First-principles data

We ran r²SCAN on the MgAcSi (103) surface (No. 129) and found that its surface energy σ is 0.87 J m-2.

When ThCr2Si2-type Pd2BaAs2 (spin polarisation off) is calculated with r²SCAN, the mean atomic volume is 21.3 Å³ per atom.

When rhombohedral AlPrO3 (ion: O, by: vacancy, directions: 3) is calculated with r2SCAN (on a learned potential's structures, which DFT didn't relax again where its forces were small, with any size correction from that potential's own relaxations), the 3D percolation barrier for vacancy-mediated O migration is 0.74 eV.

When PaC (No. 63) is calculated with r2SCAN+rVV10, the mean atomic volume is 15.8 Å³ per atom.